Calculated properties

DFT (PBE) run on cubic Laves phase TmPt2 finished: mass density = 16.63 g/cc, decomposition energy (negative if stable) = 52 meV per atom, DOS at EF = 0.63 per eV per atom
DFT (r2SCAN) run on SrCaZn4N4 in P-3m1 finished: mass density = 5.77 g/cc, decomposition energy (negative if stable) = 3 meV per atom, cohesive energy = 3.38 eV atom⁻¹
DFT (PBE) run on BiAsO4 in P3121, trigonal finished: mass density = 5.51 g/cc, decomposition energy (negative if stable) = -121 meV per atom, cohesive energy = 4.29 eV atom⁻¹; vs lab value: BiAsO4 (monoclinic, P21/c): density 7.14 g/cm³ (298 K)
DFT (r2SCAN) run on CaSnN2 in I41/amd, tetragonal finished: mass density = 5.81 g/cc, decomposition energy (negative if stable) = 99 meV per atom, cohesive energy = 4.24 eV atom⁻¹
r²SCAN+rVV10 run on double perovskite Cs2NaScCl6 in Fm-3m finished: mass density = 3.22 g/cc, decomposition energy (negative if stable) = -29 meV per atom, cohesive energy = 3.96 eV atom⁻¹
r²SCAN+rVV10 run on MgHfN2 in R-3m, rhombohedral finished: mass density = 8.60 g/cc, cohesive energy = 6.25 eV atom⁻¹
r²SCAN+U run on Li2CrCl4 in Fdd2 finished: mass density = 2.31 g/cc, decomposition energy (negative if stable) = 39 meV per atom
DFT (r2SCAN) run on Na2ZnSiO4 in Pc, monoclinic finished: mass density = 3.39 g/cc, cohesive energy = 4.80 eV atom⁻¹; vs lab value: density 3.4 g/cm³ (single crystal)
DFT (r2SCAN) run on Hf3Ru3Ge2P in P-62m, hexagonal finished: mass density = 11.89 g/cc, decomposition energy (negative if stable) = 22 meV per atom, cohesive energy = 6.36 eV atom⁻¹, DOS at EF = 0.47 per eV per atom
DFT (r2SCAN) run on U2SiB in Pmn21, orthorhombic finished: mass density = 12.89 g/cc, cohesive energy = 5.72 eV atom⁻¹, DOS at EF = 1.21 per eV per atom
DFT (r2SCAN) run on HgF3 in Cmmm, orthorhombic finished: mass density = 6.41 g/cc, decomposition energy (negative if stable) = 33 meV per atom, cohesive energy = 2.01 eV atom⁻¹, DOS at EF = 0.16 per eV per atom
DFT (r2SCAN) run on Li6Ge2O7 in C2/c, monoclinic finished: mass density = 3.91 g/cc, decomposition energy (negative if stable) = 105 meV per atom, cohesive energy = 4.51 eV atom⁻¹